Compound  Symmetry  Functional  Result
tetragonal B2Co5FeSc2  P4/mbm, no. 127  r²SCAN  incompressibility 191 GPa
Sc6Sb2N5  P63/mmc  r2SCAN+rVV10  theoretical electronic band gap 0.00 eV